DFT results

When a (0 1 0) slab of TaWMo [Fmm2, no. 42] (film 6.9 angstroms in thickness) is calculated with DFT (LDA), the WF is 4.64 eV. When a 2D slab of HfSnSe$_{2}$Te$_{2}$ [P2/m, no. 10] (1-layer) is calculated with DFT (r2SCAN), the WF is 5.72 eV. When the (100) surface of rutile VO2 [P42/mnm] (4.5 Å film) is calculated with DFT (LDA), the WF is 5.83 eV. In the lab, VO2 (P21/c) shows a work function of 4.81 eV. We ran PBE+D3(BJ) on a 2D slab of InPN$_{2}$ [P3m1, no. 156] (2L) (remark: doubtful) and found that its WF is 4.14 eV. When a film, in (100) orientation, of Fe$_{2}$Ni$_{3}$ (~7 Å slab cut parallel to {211} of the cubic parent structure, with Mn occupying the outermost Fe sites) is calculated with DFT (PBEsol), the WF is 4.28 eV. When a (1 1 0) slab of NiCuAl$_{2}$ [P4/mmm, no. 123] (film 8.3 angstroms in thickness) is calculated with DFT (PBE), the WF is 4.70 eV. When a (0 1 0) slab of MnFe$_{2}$Co$_{2}$ [Imm2, no. 44] (film 3.5 angstroms in thickness) is calculated with DFT (PBEsol), the WF is 4.68 eV. When a (10$\bar{1}$0) slab of V$_{2}$WC$_{3}$ [P$\bar{6}$2c, no. 190] (film 8.5 angstroms in thickness) is calculated with DFT (r2SCAN), the WF is 4.12 eV. We ran WC on a (1 1 1) slab of RhAl$_{3}$ [Pm$\bar{3}$m, no. 221] (film 8.9 angstroms in thickness) and found that its WF is 4.42 eV. When a (0 1 0) slab of marcasite-type ruthenium diantimonide (film 16.7 angstroms in thickness) is calculated with rVV10, the WF is 4.81 eV. When a film, in (001) orientation, of nickel hydride (NiH) (thickness ≈ 9 Å, Li substituted for the outermost Ni) is calculated with DFT (PBE), the WF is 2.86 eV. We ran DFT (PBE) on a (0 1 0) slab of CoFe [Cmmm, no. 65] (film 12.1 angstroms in thickness) and found that its WF is 4.89 eV. We ran DFT (PBE) on a (100) film of TaTiSi2 (about 10 Å thick (on the ordered crystal's own axes), with Zr for the outermost Ti) and found that its WF is 3.93 eV. We ran r2SCAN+rVV10 on a (1 0 0) slab of ScTaRu$_{2}$Si$_{2}$ [Pmn2$_{1}$, no. 31] (film 4.0 angstroms in thickness) and found that its WF is 4.03 eV. We ran DFT (PBE) on the (001) surface of PdSeS [P21/c] (8.4 Å film) and found that its WF is 4.78 eV. When a (1 1 0) slab of Fe$_{2}$CoAu [Pmmm, no. 47] (film 4.3 angstroms in thickness) is calculated with DFT (PBEsol), the WF is 4.87 eV.